According to r2SCAN molecular dynamics, the recoil ejection of Cl from the surface of HCl-modified a-InGaZnO$_4$ (6.0 HCl per nm² added to the bare surface) (Cl atom 0.59 Å below the topmost atom, with 1 Cl-Zn bond to the surface, 5.093 eV recoil along the outward surface normal, 1.16 nm² cell, 0 K, single trajectory) (remark: a learned potential made the glass) has a magnetic moment from the spin density inside the Cl's atomic spheres at a simulation time of 101.8 fs of 0.36 Bohr magnetons.